{"formula": "GeZn₃Zr₂", "sg": "Pmm2, no. 25", "xc": "HSE12s", "mean density of states in a window of roughly ±0.2 eV centred on EF [states/eV per atom]": 0.401}
{"formula": "AsMg₂P₃Sn₂", "sg": "C2, no. 5", "case": "+2.25% biaxial strain in the (001) plane, other dimensions held", "xc": "HISS", "softest optical mode frequency at q = 0 (negative if unstable) [cm-1]": 93.98}